First-principles data

compound; case; method; remark; hydrogen binding energy with respect to interstitial H 4.1 Å into amorphous SiO2 (positive = bound), Fermi level at the valence-band maximum of amorphous InGaZnO4 [eV]
V_O with added H near the a-SiO2/a-InGaZnO4 interface; 5.6 Å into the a-SiO2 from interface 1; hybrid DFT (HSE06); "one site in one model; the passivant doesn't stay bonded at the defect; an unsure charge correction; its depth differs with its charge; not checked against measurements"; 0.78